Task: estimate the PBEsol result for Tl₂Te₅ (I4/m).
Answer: a-axis length 7.965 Å, lattice parameter c 7.401 Å, mass per unit volume 7.404 g/cc and average nearest-neighbor distance 2.923 Å

Task: estimate the PBE result for Tb2Fe17C3 (R-3m).
Answer: a-axis length 8.621 Å and lattice parameter c 12.49 Å

Task: estimate the PBEsol result for Nb₄AlC₃ MAX phase (uniaxially strained by +0.75% along [1-100]).
Answer: a-axis length 3.136 Å, lattice parameter c 24.07 Å, mass per unit volume 7.072 g/cc, average nearest-neighbor distance 2.267 Å, shortest bond length from C to its first coordination sphere 2.149 Å and distance from C to its farthest first-shell neighbor 2.245 Å
Measurements on unstrained Nb4AlC3 (MAX phase, P63/mmc) find a = 3.12, c = 24.12 Å. Measurements on unstrained Nb4AlC3 (P63/mmc) find a density of 6.98 g/cm³.

Task: estimate the PBE result for CoCuAl (Pm) (at 2.5 GPa).
Answer: a-axis length 4.732 Å, lattice constant b 4.877 Å, lattice parameter c 6.387 Å, mass per unit volume 6.806 g/cc, average nearest-neighbor distance 2.387 Å and shortest bond length from Al to its first coordination sphere 2.335 Å

Q: What does PBE give for SrMnSi2 (I4/mmm) (at 2 GPa)?
A: The a-axis length is 3.793 Å, the lattice parameter c is 22.96 Å, the mass per unit volume is 3.998 g/cc, the average nearest-neighbor distance is 2.632 Å, the shortest bond length from Sr to its first coordination sphere is 3.179 Å and the distance from Sr to its farthest first-shell neighbor is 3.793 Å.

Q: What does PBE give for MnNiAlSn (F-43m)?
A: The a-axis length is 6.305 Å, the mass per unit volume is 6.871 g/cc and the average nearest-neighbor distance is 2.730 Å.

Q: What does r2SCAN give for HfSiC₂ (R3m)?
A: The a-axis length is 3.299 Å, the lattice parameter c is 16.68 Å, the mass per unit volume is 7.309 g/cc, the average nearest-neighbor distance is 1.965 Å, the shortest bond length from Hf to its first coordination sphere is 2.096 Å and the distance from Hf to its farthest first-shell neighbor is 2.213 Å.

Task: estimate the r2SCAN result for HfCo6Ge3Si3 (P-6m2) (at 6 GPa).
Answer: a-axis length 4.873 Å, lattice parameter c 7.555 Å, mass per unit volume 8.917 g/cc, average nearest-neighbor distance 2.360 Å and average distance from the Hf site to its 20 nearest neighbors 2.965 Å

Q: What does PBE give for YScO3 (P3m1)?
A: The a-axis length is 3.543 Å, the lattice parameter c is 5.795 Å, the mass per unit volume is 4.794 g/cc and the average nearest-neighbor distance is 2.172 Å.
Measurements on YScO3 (perovskite, Pnma) find a density of 4.931 g/cm³ (from unit-cell volume).

Q: What does PBE give for Pb₆SSe₅ (C2/m)?
A: The a-axis length is 7.574 Å, the lattice constant b is 13.12 Å, the lattice parameter c is 7.575 Å, the mass per unit volume is 7.817 g/cc, the average nearest-neighbor distance is 3.059 Å and the lattice parameter β (conventional cell) is 109.5 degrees.

Task: estimate the r2SCAN result for KNbSe3 (R3m) (at 4.5 GPa).
Answer: a-axis length 7.060 Å, lattice parameter c 8.824 Å, mass per unit volume 4.825 g/cc, average nearest-neighbor distance 2.599 Å, shortest bond length from Nb to its first coordination sphere 2.368 Å and distance from Nb to its farthest first-shell neighbor 2.368 Å

Q: What does PBEsol give for Ti3Co2NiSi3 (Amm2) (+3% uniaxial strain along [100])?
A: The a-axis length is 3.778 Å, the lattice constant b is 10.23 Å, the lattice parameter c is 5.955 Å, the mass per unit volume is 5.838 g/cc, the average nearest-neighbor distance is 2.391 Å and the shortest bond length from Ti to its first coordination sphere is 2.561 Å.

Task: estimate the PBE result for Mg₄Zn₃O₇ (R3m).
Answer: a-axis length 3.033 Å, lattice parameter c 51.91 Å, mass per unit volume 4.882 g/cc, average nearest-neighbor distance 2.134 Å, shortest bond length from O to its first coordination sphere 2.118 Å and distance from O to its farthest first-shell neighbor 2.170 Å

Task: estimate the PBEsol result for CoCu₂Al (Immm).
Answer: a-axis length 2.785 Å, lattice constant b 3.992 Å, lattice parameter c 8.298 Å, mass per unit volume 7.668 g/cc, average nearest-neighbor distance 2.434 Å and shortest bond length from Cu to its first coordination sphere 2.434 Å

Task: estimate the PBE result for ordered NiSi₀.₂₅Ge₀.₇₅ (Pm) (under biaxial strain of +2% in the (001) plane).
Answer: a-axis length 5.465 Å, lattice constant b 3.506 Å, lattice parameter c 5.688 Å, mass per unit volume 7.325 g/cc, average nearest-neighbor distance 2.353 Å and shortest bond length from Ge to its first coordination sphere 2.360 Å

Q: What does PBEsol give for TiMo₄ (R-3m) (P = 2 GPa)?
A: The a-axis length is 2.962 Å, the lattice parameter c is 30.83 Å, the mass per unit volume is 9.180 g/cc, the average nearest-neighbor distance is 2.649 Å, the shortest bond length from Mo to its first coordination sphere is 2.635 Å and the distance from Mo to its farthest first-shell neighbor is 2.962 Å.

Q: What does PBEsol give for Nb₂TaGeO₈ (Pmm2)?
A: The a-axis length is 3.483 Å, the lattice constant b is 3.507 Å, the lattice parameter c is 10.32 Å, the mass per unit volume is 7.475 g/cc, the average nearest-neighbor distance is 2.046 Å and the shortest bond length from Nb to its first coordination sphere is 1.956 Å.

Task: estimate the r2SCAN+rVV10 result for GeSb₂S₄ (R-3m) (under biaxial strain of -0.5% in the (0001) plane).
Answer: a-axis length 3.434 Å, lattice parameter c 46.23 Å, mass per unit volume 4.689 g/cc, average nearest-neighbor distance 2.517 Å, shortest bond length from Ge to its first coordination sphere 2.415 Å and distance from Ge to its farthest first-shell neighbor 2.415 Å

Task: estimate the PBE result for BaSrTi₂O₆ (Fm-3m).
Answer: a-axis length 7.970 Å, mass per unit volume 5.468 g/cc and average nearest-neighbor distance 2.157 Å

Q: What does PBEsol give for CuPt-ordered Ga₀.₅Al₀.₅As?
A: The a-axis length is 4.023 Å, the lattice parameter c is 19.70 Å, the mass per unit volume is 4.450 g/cc, the average nearest-neighbor distance is 2.461 Å, the shortest bond length from Ga to its first coordination sphere is 2.466 Å and the distance from Ga to its farthest first-shell neighbor is 2.467 Å.

Q: What does PBEsol give for RbLaNiO₃ (Imm2) (P = 2 GPa)?
A: The a-axis length is 3.739 Å, the lattice constant b is 3.804 Å, the lattice parameter c is 12.16 Å, the mass per unit volume is 6.359 g/cc and the average nearest-neighbor distance is 2.070 Å.

Task: estimate the PBEsol result for MgZr2O5 (Cmcm) (at 5 GPa).
Answer: a-axis length 3.930 Å, lattice constant b 10.26 Å, lattice parameter c 10.29 Å, mass per unit volume 4.591 g/cc, average nearest-neighbor distance 2.008 Å and average distance from the Zr site to its 6 nearest neighbors 2.087 Å

Task: estimate the PBEsol result for Ni₃In₂Bi₂ (C2/m) (under biaxial strain of -1.2% in the (010) plane).
Answer: a-axis length 12.40 Å, lattice constant b 4.181 Å, lattice parameter c 5.314 Å, mass per unit volume 10.43 g/cc, average nearest-neighbor distance 2.603 Å and shortest bond length from Ni to its first coordination sphere 2.569 Å

Task: estimate the PBE+D3(BJ) result for ZnGeN₂ (P-6m2).
Answer: a-axis length 3.253 Å, lattice parameter c 5.652 Å, mass per unit volume 5.324 g/cc and average nearest-neighbor distance 1.878 Å

Task: estimate the PBE result for TiNb₃Co₈ (P-4m2).
Answer: a-axis length 4.743 Å, lattice parameter c 6.710 Å, mass per unit volume 8.780 g/cc, average nearest-neighbor distance 2.497 Å, shortest bond length from Ti to its first coordination sphere 2.776 Å and distance from Ti to its farthest first-shell neighbor 2.891 Å

Q: What does r2SCAN give for YGa₅N₆ (P-3m1)?
A: The a-axis length is 3.086 Å, the lattice parameter c is 14.95 Å, the mass per unit volume is 7.023 g/cc and the average nearest-neighbor distance is 2.159 Å.

Task: estimate the PBE result for Sr₂CaO₃ (P-3m1) (under biaxial strain of -2.4% in the (0001) plane).
Answer: a-axis length 3.508 Å, lattice parameter c 8.944 Å, mass per unit volume 4.587 g/cc, average nearest-neighbor distance 2.499 Å, shortest bond length from Ca to its first coordination sphere 2.451 Å and distance from Ca to its farthest first-shell neighbor 2.451 Å

Q: What does PBE give for ordered Zr₀.₇₅Hf₀.₂₅O₂ (Amm2)?
A: The a-axis length is 3.615 Å, the lattice constant b is 7.226 Å, the lattice parameter c is 10.54 Å, the mass per unit volume is 7.001 g/cc, the average nearest-neighbor distance is 2.074 Å and the shortest bond length from Zr to its first coordination sphere is 2.077 Å.

Q: What does PBEsol give for a 2D form of WO₂?
A: The a-axis length is 2.808 Å, the average nearest-neighbor distance is 2.033 Å and the thickness between the outermost atoms is 2.455 Å.

Q: What does PBEsol give for CaF2-type CoSi₂ (uniaxially strained by -1% along [111])?
A: The a-axis length is 5.305 Å, the mass per unit volume is 5.122 g/cc, the average nearest-neighbor distance is 2.288 Å, the shortest bond length from Si to its first coordination sphere is 2.288 Å, the distance from Si to its farthest first-shell neighbor is 2.300 Å and the mean ε_trans is 0.271 %.
Experiment gives unstrained CoSi2 (Fm-3m) a density of 4.9 g/cm³ (300 K). Experiment gives unstrained CoSi2 (fluorite, Fm-3m) a = 5.36 Å (298 K).

Task: estimate the PBE+U result for Eu₄CoIn (F-43m).
Answer: a-axis length 14.57 Å

Q: What does PBEsol give for Ba₂SrTi₃O₉ (P4mm) (under biaxial strain of +2.4% in the (001) plane)?
A: The a-axis length is 4.031 Å, the lattice parameter c is 11.70 Å, the mass per unit volume is 5.676 g/cc, the average nearest-neighbor distance is 2.121 Å, the shortest bond length from O to its first coordination sphere is 1.861 Å and the distance from O to its farthest first-shell neighbor is 2.017 Å.